DFT results

DFT (r2SCAN) predicts that Sc₂GeSe₅ in P-1 has a net moment of 0.0 μB/atom. hybrid DFT (HSE06) gives (ClF₆)(BF₄) in P4/n a calculated band gap of 2.4 eV. DFT (r2SCAN) gives YbScAlSi₂ (ytterbium scandium aluminum silicide) in P4₂/mnm an energy of formation of -0.7 eV/atom. rev-vdW-DF2 gives (SCl₃)(ICl₄) in P2₁/c a volume of 28 Å³/atom. DFT (r2SCAN) gives a (041) slab of MnCo₂B₂ (manganese cobalt boride) in Cmmm a work function of 4.7 eV. DFT (r2SCAN) predicts that Hf₂Mn₄Zn₃C₃ (hafnium manganese zinc carbide) in Cmcm has a bulk modulus of 117 GPa. r2SCAN+U gives AgCuFeCrO4 in Pmc21 a density of 6.09 g/cm³ and an energy above competing phases of 29 meV/atom. r2SCAN+rVV10 gives a (100) slab of CsAgMoS₄ (cesium silver molybdenum sulfide) in P4/n an ionization energy of 5.8 eV. r2SCAN+rVV10 gives Ga2TeF4 in P21/c a volume of 17 Å³/atom. diffusion Monte Carlo on cohesion (with LDA's fixed nodes) gives melilite-type Y₂Be₂SiO₇ a cohesive energy by diffusion Monte Carlo of 6.84 eV per atom. r2SCAN+rVV10 predicts that BiSi₂O₄ in P-1 (remark: without spin-orbit coupling) has a calculated band gap of 0.1 eV. r2SCAN+U predicts that TlCu₃O₆ (thallium copper oxide) in Cmmm has a largest altermagnetic splitting of 0.38 eV, a mean altermagnetic splitting of 0.059 eV and a lead of the best altermagnetic order over the best other of 14.5 meV per magnetic atom. DFT (r2SCAN) predicts that Ge3N4 in Cmmm has a net moment of 0.0 μB/atom. DFT (r2SCAN) gives the Li-Co-Rh compound LiCo₂Rh in P4/mmm an energy of formation of 0.1 eV/atom. DFT (r2SCAN) gives the Mn-Ir-Al compound Mn₂Ir₃Al₂ in I4/mmm a density of 12.80 g/cm³, an energy above competing phases of 13 meV/atom, a cohesive energy of 5.77 eV/atom and a states at Fermi level of 0.18 per eV per atom. r2SCAN+U gives orthorhombic LaFeO3 in Pnma a largest atomic moment of 3.93 μB, a magnetisation of 0.00 T and a lead of parallel spins over the best other order of -239 meV per magnetic atom. In experiments on it, the ordered moment is 4.6 μB (for Fe) and the saturation magnetisation is 0.008294 T (weak ferromagnetism of canted antiferromagnet). hybrid DFT (HSE06) gives Mn₃In₅O₁₂ (manganese indium oxide) in P-6m2 a calculated band gap of 1.4 eV. DFT (PBEsol) gives Ca₂CoPd₂Si (calcium cobalt palladium silicide) in C2/m an energy of formation of -0.6 eV/atom. r2SCAN+rVV10 predicts that Fe₂ScSbS₅ in P1 has an energy of formation of -0.8 eV/atom. DFT (r2SCAN) predicts that Mg3Si4(BF4)6F16 in C2 has an energy of formation of -3.3 eV/atom. G0W0 from r2SCAN (with r2SCAN's spin-orbit coupling added) predicts that RbZnSb (rubidium zinc antimonide) in P6₃/mmc has a calculated least direct gap by G0W0 with spin-orbit coupling of 1.15 eV and a calculated excess of the least direct gap over the band gap by G0W0 with spin-orbit coupling of 0.00 eV. DFT (r2SCAN) gives Mg3MnScN4 in P2/c a calculated band gap of 0.3 eV. r2SCAN+U predicts that La₂NiO₄ (lanthanum nickel oxide) in P4₂/ncm has a calculated least direct gap of 2.98 eV. r2SCAN+U predicts that Ni₂SnO₄ (nickel tin oxide) in Fd-3m has a volume of 11 Å³/atom.